Calculated properties

Formula, Space group, Functional, Result
Na2NiSe2, "Cmc2_1, orthorhombic", r²SCAN shifted to the HSE06 gap, refractive index at 589 nm (along a) 3.13; refractive index at 589 nm (along b) 2.39; refractive index at 589 nm (along c) 2.63
Fe2NbS3, "P2_1/m, monoclinic", r²SCAN+SOC, "orbital moments (spins along b, Nb) -0.028 μB; orbital moments (spins along [1 0 −0.37], Nb) -0.020 μB"
AlSiS3, "P-31m, trigonal", r²SCAN+rVV10, elastic constant (C11) 174 GPa; elastic constant (C12) 42.8 GPa; elastic constant (C13) 6.7 GPa; elastic constant (C33) 33.1 GPa; elastic constant (C44) 4.6 GPa; elastic constant (C15) 2.3 GPa
YCo3Sn2, "P6/mmm, hexagonal", DFT (r2SCAN), field gradient Vzz (Y) -0.37 ×10²¹ V/m²; field gradient's asymmetry (Y) 0.00; field gradient Vzz (Co) -4.47 ×10²¹ V/m²; field gradient's asymmetry (Co) 0.21; quadrupole coupling size (Co) 45.3 MHz; highest NQR line (Co) 9.67 MHz